First-principles data

We ran r2SCAN on GaN (space group P63mc) doped with 2.7×10²¹ cm⁻³ Zr (6.25% of the Ga sublattice) (neutral dopants arranged periodically, fixed undoped r2SCAN cell, without spin-orbit interaction) (remark: not checked against measurements; dopant states pin the Fermi level, so the carrier count is an estimate) and found that its supercell magnetic moment per dopant atom is 0.28 μ_B, its Zr local moment is 0.15 μ_B and its spin magnetic moment on the atoms coordinating Zr is -0.01 μ_B.
When 2H-stacked MoTe2 (P63/mmc) in which nitrogen substitutes for 2.08% of the tellurium atoms (impurity density 5.4×10²⁰ cm⁻³) (layered crystal in bulk form, neutral dopant superlattice, r2SCAN+rVV10 cell parameters of the undoped host, SOC excluded) is calculated with TASK on r2SCAN+rVV10 geometries (remark: not checked against measurements; its carriers are neither clearly free nor bound), the supercell magnetic moment per dopant atom is 0.78 μ_B, the N local moment is 0.11 μ_B and the spin magnetic moment on the atoms coordinating N is -0.04 μ_B.
When Zn2SnO4 (P4122) with Ti on 3.12% of the Zn sites (7.7×10²⁰ cm⁻³) (periodic array of neutral dopants, site beside 6 O, at the undoped r2SCAN lattice, no spin-orbit coupling) is calculated with r2SCAN (remark: not checked against measurements), the supercell magnetic moment per dopant atom is 0.96 μ_B, the Ti local moment is 0.84 μ_B and the spin magnetic moment on the atoms coordinating Ti is -0.03 μ_B.
When HfS2, P-3m1 phase, with 4.17% of Hf replaced by Ta (6.2 × 10^20 cm^-3) (layered bulk, q = 0 dopants in a periodic supercell, cell fixed at the host r2SCAN+rVV10 lattice, dopant site -3m, spin-orbit coupling not included) is calculated with TASK on r2SCAN+rVV10 geometries (remark: not checked against measurements; another form is close in energy, and other methods may prefer it), the supercell magnetic moment per dopant atom is 1 μ_B, the Ta local moment is 0.54 μ_B and the spin magnetic moment on the atoms coordinating Ta is -0.05 μ_B.
We ran TASK on r2SCAN geometries on Ga-site-doped InGaZnO4 (R3m, W/(W + Ga) = 6.25 at.%, N_W = 7.7×10²⁰ cm⁻³) (Ga–Zn layer-segregated crystal, periodically repeated neutral dopant, fixed undoped r2SCAN cell, 3m-symmetric site, no spin–orbit coupling) (remark: not checked against measurements; another form is close in energy, and other methods may prefer it) and found that its supercell magnetic moment per dopant atom is 2.05 μ_B, its W local moment is 1.63 μ_B and its spin magnetic moment on the atoms coordinating W is 0.06 μ_B.
We ran r2SCAN on 4H-SiC (space group P6₃mc) in which Mn replaces 6.25% of the C atoms (3.0×10²¹ cm⁻³) (dopants neutral and periodically repeated, site with 4 Si nearest neighbours (hexagonal), cell held at the undoped r2SCAN lattice, Wyckoff site symmetry m, SOC off) (remark: not checked against measurements; another form is close in energy, and other methods may prefer it) and found that its supercell magnetic moment per dopant atom is 1 μ_B, its Mn local moment is 1.23 μ_B and its spin magnetic moment on the atoms coordinating Mn is -0.10 μ_B.
When 2H-WS2 (P63/mmc) with Cl on 1.56% of the S sites (5.7×10²⁰ cm⁻³) (bulk layered crystal, periodic array of neutral dopants, at the undoped r2SCAN+rVV10 lattice, site symmetry m, no spin-orbit coupling) is calculated with TASK on r2SCAN+rVV10 geometries (remark: not checked against measurements; another form is close in energy, and other methods may prefer it), the supercell magnetic moment per dopant atom is 1 μ_B, the Cl local moment is 0.07 μ_B and the spin magnetic moment on the atoms coordinating Cl is 0.79 μ_B.
When Mo-doped In2O3 (Ia-3, 4.8×10²⁰ cm⁻³, 1.56% of In sites substituted) (periodic supercell, dopant charge state q = 0, site next to 6 O, undoped r2SCAN cell parameters, site point group -3, SOC not included) is calculated with r2SCAN (remark: not checked against measurements; another form is close in energy, and other methods may prefer it; dopant states pin the Fermi level, so the carrier count is an estimate), the supercell magnetic moment per dopant atom is 2.59 μ_B, the Mo local moment is 2.17 μ_B and the spin magnetic moment on the atoms coordinating Mo is 0.03 μ_B.
We ran HSE06 on r2SCAN geometries on AlSb (F-43m) at a substitutional C doping level of 5.4×10²⁰ cm⁻³ (Al-site dopant fraction x = 3.12%) (ordered neutral dopants, r2SCAN+rVV10 lattice parameters of the pristine host, spin-orbit coupling neglected) (remark: not checked against measurements) and found that its supercell magnetic moment per dopant atom is 1 μ_B, its C local moment is 0.10 μ_B and its spin magnetic moment on the atoms coordinating C is 0.28 μ_B.
We ran TASK on r2SCAN geometries on MgZnO2 (Pmc21) with Ce replacing 12.5% of the Zn atoms, i.e. 2.6×10²¹ Ce atoms per cm³ (long-range-ordered alloy, regularly spaced neutral dopants, constrained to the pristine r2SCAN cell, no SO coupling) (remark: not checked against measurements; its carriers are neither clearly free nor bound) and found that its supercell magnetic moment per dopant atom is 1.27 μ_B, its Ce local moment is 1.05 μ_B and its spin magnetic moment on the atoms coordinating Ce is -0.06 μ_B.
When AlN (space group P63mc) doped with 1.3×10²¹ cm⁻³ C (2.78% of the Al sublattice) (dopants neutral and periodically arranged, cell fixed at undoped r2SCAN, Wyckoff site symmetry m, no SOC) is calculated with r2SCAN (remark: not checked against measurements), the supercell magnetic moment per dopant atom is 1 μ_B, the C local moment is 0.46 μ_B and the spin magnetic moment on the atoms coordinating C is 0.02 μ_B.
When α-Ga2O3 (R-3c) doped with W on 1.56% of the Ga sites (6.5×10²⁰ cm⁻³) (neutral dopants arranged periodically, fixed undoped r2SCAN cell, without spin-orbit interaction) is calculated with TASK on r2SCAN geometries (remark: not checked against measurements), the supercell magnetic moment per dopant atom is 3 μ_B, the W local moment is 2.39 μ_B and the spin magnetic moment on the atoms coordinating W is 0.01 μ_B.
We ran TASK on r2SCAN geometries on Mn-doped SiGe (F-43m, 6.25% of Ge sites substituted, 1.5×10²¹ cm⁻³) (long-range-ordered alloy, regularly spaced neutral dopants, constrained to the pristine r2SCAN cell, no SO coupling) (remark: not checked against measurements; its carriers are neither clearly free nor bound) and found that its supercell magnetic moment per dopant atom is 3 μ_B, its Mn local moment is 3.76 μ_B and its spin magnetic moment on the atoms coordinating Mn is -0.45 μ_B.
We ran HSE06 on r2SCAN geometries on β-Ga2O3 (C2/m) with Mn on 8.33% of the Ga sites (3.2×10²¹ cm⁻³) (periodic array of neutral dopants, site beside 6 O, at the undoped r2SCAN lattice, site symmetry m, no spin-orbit coupling) (remark: not checked against measurements; another form is close in energy, and other methods may prefer it) and found that its supercell magnetic moment per dopant atom is 4 μ_B, its Mn local moment is 3.76 μ_B and its spin magnetic moment on the atoms coordinating Mn is 0.08 μ_B.
We ran LAK on r2SCAN geometries on MgZnO2 (Pmc21) with W replacing 6.25% of the Zn atoms, i.e. 1.3×10²¹ W atoms per cm³ (ordered alloy, periodic array of neutral dopants, at the undoped r2SCAN lattice, site symmetry 1, no spin-orbit coupling) (remark: not checked against measurements; another form is close in energy, and other methods may prefer it) and found that its supercell magnetic moment per dopant atom is 2 μ_B, its W local moment is 1.45 μ_B and its spin magnetic moment on the atoms coordinating W is 0.12 μ_B.
When 3C-SiC (space group F-43m) doped with 1.5×10²¹ cm⁻³ Tl occupying 3.12% of the C sites (neutral dopants arranged periodically, fixed undoped r2SCAN cell, without spin-orbit interaction) is calculated with TASK on r2SCAN geometries (remark: not checked against measurements), the supercell magnetic moment per dopant atom is 1.05 μ_B, the Tl local moment is 0.24 μ_B and the spin magnetic moment on the atoms coordinating Tl is 0.20 μ_B.
When 2H-MoTe2 (P63/mmc) with P on 1.56% of the Te sites (4.1×10²⁰ cm⁻³) (bulk layered crystal, periodic array of neutral dopants, at the undoped r2SCAN+rVV10 lattice, no spin-orbit coupling) is calculated with r2SCAN on r2SCAN+rVV10 geometries (remark: not checked against measurements; its carriers are neither clearly free nor bound), the supercell magnetic moment per dopant atom is 0.98 μ_B, the P local moment is 0.16 μ_B and the spin magnetic moment on the atoms coordinating P is 0.18 μ_B.
When 4H-SiC (P63mc) at a substitutional Bi doping level of 3.8×10²⁰/cm³ (0.781% of C lattice sites) (neutral impurity under periodic boundary conditions, hexagonal-layer site surrounded by 4 Si, site-symmetry group 3m, cell held at the undoped r2SCAN lattice, without spin-orbit coupling) is calculated with LAK on r2SCAN geometries (remark: not checked against measurements; another form is close in energy, and other methods may prefer it; its carriers are neither clearly free nor bound), the supercell magnetic moment per dopant atom is 0.67 μ_B, the Bi local moment is 0.00 μ_B and the spin magnetic moment on the atoms coordinating Bi is 0.07 μ_B.
When Mn-substituted InGaZnO4 (R3m, 11.1% of the Zn sublattice, 1.4×10²¹ cm⁻³) (Ga and Zn on separate crystal planes, periodically arranged neutral dopants, cell fixed to the undoped r2SCAN one, spin-orbit interaction omitted) is calculated with r2SCAN (remark: not checked against measurements), the supercell magnetic moment per dopant atom is 4.98 μ_B, the Mn local moment is 4.44 μ_B and the spin magnetic moment on the atoms coordinating Mn is 0.17 μ_B.